Calculated properties

Within HSE06, K2(SH)I (P21/m) is found to have a calculated band gap of 4.70 eV. The Mössbauer signal from 119Sn nuclei in SnIr3Ca2 (No. 166) was studied in r2SCAN, where its isomer shift against CaSnO3 or SnO2 (Sn) equals 1.46 mm/s, its quadrupole splitting (Sn) equals 0.87 mm/s, its field gradient Vzz (Sn) equals -10.5 ×10²¹ V/m² and its field gradient's asymmetry (Sn) equals 0.00.